Formula  Space group  Functional  Result
Sr3Ag3Zn  C2/m  r2SCAN  Ag 4d orbital occupancy per atom 9.9; centroid of the occupied Ag 4d PDOS (E_F = 0) -5.06 eV; Zn 3d orbital occupancy per atom 10; centroid of the occupied Zn 3d PDOS (E_F = 0) -7.50 eV
argentojarosite (AgFe3(SO4)2(OH)6)  -  HSE06  largest sphere-integrated Fe moment magnitude 4.09 μ_B
Sr2IrGe  Amm2  r2SCAN  Drude plasma frequency 3.48 eV; rms band velocity at the Fermi level 5.28 ×10⁵ m/s; product of resistivity and mean free path 22.7 ×10⁻¹⁶ Ω m²; lowest free-carrier plasma energy 1.69 eV; ħω_p (max) 5.51 eV; best-axis ρλ 9.66 ×10⁻¹⁶ Ω m²
Y2Ni2Pt  Immm  r2SCAN  Fermi-level density of states 0.93 per eV per atom
Sc3CoSn3  C2/m  r2SCAN  Sn 5p orbital occupancy per atom 3.2; centroid of the occupied Sn 5p PDOS (E_F = 0) -2.80 eV
Ir2TiSi  Cmcm  r2SCAN  modulus of rigidity (G) 99.4 GPa; Young's modulus 263 GPa; Poisson ratio 0.32; crystallographic density D_x 13.5 g cm⁻³; K 243 GPa; universal anisotropy 0.13
Tl4Dy3ScS8  R-3m  r2SCAN+rVV10  in-plane electron effective mass m*_ab 1.1 m₀; electron mass parallel to the c-axis 0.75 m₀
HfTiNi4Al2  P4/mmm  r2SCAN  spectral reflectance R(λ) at 450 nm 43 %; spectral reflectance R(λ) at 550 nm 49 %; spectral reflectance R(λ) at 633 nm 39 %; spectral reflectance R(λ) at 650 nm 37 %
Co2MnS4  Imma  r2SCAN  bulk modulus B 85 GPa
LaCu3Co4O12  Im-3  r2SCAN+U  Cu quadrupolar coupling magnitude 75.0 MHz; Cu NQR frequency ν_NQR (highest line) 37.6 MHz; V_zz(Co) -1.23 ×10²¹ V/m²; cobalt electric field gradient (EFG) asymmetry parameter 0.88; Co quadrupolar coupling magnitude 12.5 MHz; Co NQR frequency ν_NQR (highest line) 2.45 MHz
Ag5Zn4Al  P4/mmm  r2SCAN  unscreened Drude plasma energy 8.29 eV; unscreened plasma energy (minimum over polarisation directions) 7.69 eV; lowest bulk plasmon energy 10.82 eV; −ε_1/ε_2 at 633 nm 0.47; total solar absorptance of an opaque surface 22 %; daylight transmittance of a 10 nm film 25 %
alpha′-calcium borohydride  -  HSE06  theoretical minimum direct band gap 6.63 eV; theoretical band gap including spin-orbit coupling 6.63 eV
TaNbV2O6  R3  r2SCAN+U  net magnetic moment μ 0.00 μB/atom
RbNa2AuO2  Pnnm  r2SCAN  elastic constant C44 24.3 GPa; elastic constant C55 25.2 GPa; elastic constant C66 33.1 GPa
Hf3Ni2IrGa3  P-62m  r2SCAN  ε_2^inter(0.5 eV) 30; ε_2^inter(0.75 eV) 28; ε_2^inter(1 eV) 20; ε_2^inter(1.25 eV) 12; ε_2^inter(1.5 eV) 19; ε_2^inter(2 eV) 19
MgMnV2O6  Cm  r2SCAN+U  net magnetic moment μ 0.00 μB/atom